amorphous In-Ga-Zn-O (In:Ga:Zn = 5:1:6), O atom (bonded to 1 In, 1 Ga and 2 Zn; 3.08 Å from the defect) at an O vacancy holding one H (charge -1; as H on metal; the missing O was bonded to 1 In and 3 Zn; nearest metals Zn at 1.6 Å, Zn at 1.8 Å, In at 2.0 Å, Zn at 2.2 Å and Zn at 3.1 Å)
functional: DFT (r2SCAN)
remark: such values missed their lab check; a learned potential made the glass; it may ionize in a larger cell; metals trap two of the electrons, and in HSE06 such forms are almost never as stable as charge +1
¹⁷O quadrupolar coupling constant C_Q: -3.80 MHz
electric field gradient asymmetry parameter: 0.05

Ti(CH3CH(CH3)O)3 adsorbed on N/Ti-terminated TiN(100)
functional: rev-vdW-DF2
minimum adsorbate–surface Ti–N distance: 1.96 Å
shortest bond from adsorbate Ti to surface Ti: 2.87 Å
minimum adsorbate–surface O–Ti distance: 2.13 Å
carbon–carbon bond length in the adsorbate: 1.52 Å
max. Ti-O bond length (adsorbate): 1.92 Å
max. C-O bond length (adsorbate): 1.43 Å

HF on Si-terminated tetragonal MoSi2(112)
functional: optB88-vdW//rev-vdW-DF2
remark: the same calculation in rev-vdW-DF2 missed its lab check on binding energies
harmonic ΔG_ads at 200 °C, 10 Pa: 0.65 eV
harmonic ΔG_ads at 300 °C, 10 Pa: 0.83 eV
harmonic ΔG_ads at 400 °C, 10 Pa: 1.02 eV

(0001) surface of β-Si3N4 with NH2 and NH coverages of 6.0 and 6.0 nm⁻², C atom (bonded to 3 H and Ga; one of 3 alike) of intact adsorbed GaMe3, coverage 0.67 × 10¹⁴ cm⁻²
functional: r²SCAN on r²SCAN+rVV10 geometries
C Bader charge (ground state): -0.38 e
q_Bader(C) with the core hole (hole charge included): -1.20 e
number of electrons gained by the adsorbate on core-hole formation from Bader analysis, which overestimates the charge transfer: 0.10
highest minus lowest initial-state C 1s core-level shift (CLS) among like atoms: 0.16 eV

electron-induced loss of a singly charged fluorine cation from gas-phase SiF3(SH) leaving neutral SiF2(SH) and 2 free electrons
functional: CCSD(T)//ωB97X-D3(BJ)
remark: not checked against measurements
thermodynamic threshold (T = 0 K): 24.25 eV

reaction RuCp2* → Ru(Cp)* + (Cp)* on Ru(10-15) precovered with 1.8 (Cp) per nm², in-plane cell area 1.69 nm²
functional: rev-vdW-DF2
remark: this method missed its lab check on clean surfaces' barriers; the barrier may be too high, as the path starts above the reactants' lowest state
E_a from the adsorbed reactant: 0.63 eV
E_TS − E(gas-phase reactant): -1.47 eV

SiC in F-43m, tensile loading in the [100] direction, uniaxial stress state
functional: DFT (PBEsol)
remark: the same calculation in r2SCAN missed its lab check
ideal tensile strength (first maximum of the true stress): 92.2 GPa

solution equilibrium F^- + [InF5(H2O)]^2- <=> [InF6]^3- + H2O with water as the solvent
functional: r²SCAN-D4/SMD//B3LYP-D4 with no outer waters
remark: the same calculation in ωB97M-V/SMD missed its lab check; the method's mean absolute error on like measurements is 8.8 log units
log10 K_assoc at T = 25 °C: 8.4